First-principles data

HSE06 hybrid DFT predicts that a vacancy–Be defect pair (V_N–Be_B) in c-boron nitride (charge +1, spin 1/2, about C3v symmetry, nucleus: B with 4 N at 1.55 to 1.57 Å, 2.57 Å from the atom with the most spin, mean of 3 alike, the lower in isotropic coupling's size of 2 such) (remark: the sign means little, as η is near 1) has a ¹¹B quadrupolar coupling constant C_Q of 0.33 MHz and an electric field gradient asymmetry parameter of 0.93.